Calculated properties

* Al in place of Ge or Si at the interface of CoSi2(001) on Si0.5Ge0.5(001), 1.62×10¹⁴ per cm²: HSE06 (remark: an idealized interface; the same calculation in r2SCAN failed its lab check) Schottky barrier height for electrons, φ_Bn 0.77 eV, hole barrier height 0.16 eV
* body-centered tetragonal In(110)/monoclinic BiO2(11-1) stack: r²SCAN+rVV10 with HSE06 band edges (remark: this method failed a lab check: a barrier's change between two metals on one substrate) n-type Schottky barrier -0.06 eV, p-type Schottky barrier 2.37 eV
* Hf2Pd contact to GaN(0001): r²SCAN with HSE06 band edges (remark: this method failed its lab check) n-type Schottky barrier 1.43 eV, p-type Schottky barrier 1.72 eV
* TiSi contact to InP(100): r²SCAN with HSE06 band edges (remark: this method failed a lab check: a barrier's change between two contacts on one III–V crystal; this method failed a lab check: a barrier's change between two nitrides or other such compounds on Si or Ge) n-type Schottky barrier 0.32 eV, p-type Schottky barrier 1.01 eV
* Zr2Pd contact to SiGe(110): r²SCAN with HSE06 band edges (remark: this method failed its lab check) n-type Schottky barrier 0.60 eV, p-type Schottky barrier 0.44 eV
* Hf2Si contact to Si(111), with interfacial F: r²SCAN with HSE06 band edges (remark: this method failed its lab check) n-type Schottky barrier 0.47 eV, p-type Schottky barrier 0.65 eV
* Sm contact to CdSe(0001): r²SCAN with HSE06 band edges (remark: this method failed a lab check: a barrier's change between two contacts on one III–V crystal; this method failed a lab check: a barrier's change between two nitrides or other such compounds on Si or Ge; 4f levels left out) n-type Schottky barrier -0.14 eV, p-type Schottky barrier 1.55 eV
* Ru(0001) on TeO2(100) (paratellurite structure): r²SCAN+rVV10 with HSE06 band edges n-type Schottky barrier 2.06 eV
* cubic SrPd2(111)/rhombohedral RhF3(01-12) stack: r²SCAN+rVV10 with HSE06 band edges (remark: this method failed a lab check: a barrier's change between two metals on one substrate) n-type Schottky barrier 1.66 eV, p-type Schottky barrier 1.54 eV
* Mg(0001) contact to monolayer MoSSe (Se side down): r²SCAN+rVV10 with HSE06 band edges (remark: this method failed a lab check: a barrier's change between two contacts, against spectra) n-type Schottky barrier 0.56 eV, p-type Schottky barrier 1.387 eV
* amorphous Nb0.9Hf0.1O2.45 on Ge7Sn: r²SCAN with hybrid band edges (remark: a learned potential made the glass; this method failed its lab check) conduction band offset (CBO, Nb0.9Hf0.1O2.45 relative to Ge7Sn) 1.441 eV, valence band offset (VBO, hole barrier) 3.893 eV
* tetragonal TaTe4(100)/orthorhombic PtO2(100) stack: r²SCAN+rVV10 with HSE06 band edges (remark: this method failed a lab check: a barrier's change between two metals on one substrate) n-type Schottky barrier 0.80 eV, p-type Schottky barrier 1.31 eV